According to DD-PBE0, hydrogen interstitial defect in amorphous In-Sn-Zn oxide of metal composition In:Sn:Zn = 3:1:2 (mean over sites) (remark: a learned potential made the glass; not checked against measurements; leaves out levels buried in the valence band, so may be too shallow; some of its traps are shallow in r2SCAN, and may ionise in a larger cell) has an occupied defect-level position referred to E_CBM (Kohn-Sham), q = -1, as a hydroxyl beside two trapped electrons of -1.36 eV.